First-principles data

The (115) surface plane of Ca₅La₄Ge₁₀ [Amm2] was studied in r²SCAN, where its surface energy equals 0.68 J/m².
Within r²SCAN, La₂Th₃Ge₃C [P6₃/mcm] is found to have a density of 8.65 g/cm³, a cohesive energy of 5.77 eV/atom and a states at Fermi level of 0.701 per eV per atom.
CsCa8Ga9Ta2Si6TeO42 [C2] was studied in r²SCAN, where its electron self-trapping energy equals 1.14 eV and its depth of the self-trapped electron's level equals 2.89 eV.
Within RPBE, the (201) surface plane of Cu₂NiGe [Pmmn] (remark: relaxed again to a volume 9% larger than its try's) is found to have an adsorption energy of H by RPBE of -0.32 eV.
Within r²SCAN, NaZr₆C₃O₆ [P-31m] is found to have a bulk modulus of 77 GPa.
Within the study of a defect (r2SCAN, against HSE06's band edges), the ruthenium interstitial in monoclinic HfMo₂O₈ [C2/c] is found to have a defect's formation energy in mid-gap, under the growth that favours it of 0.35 eV and a mid-gap cost of interstitial Ru from its element of -0.18 eV.
Within HSE06+D3, α-AgGaO₂ [R-3m] is found to have a calculated band gap of 2.11 eV. Experimentally, it has a band gap of 2.4 eV (α).
The (100) surface plane of RuTeS [P2₁/c] was studied in r2SCAN+rVV10, where its ionization potential equals 4.70 eV.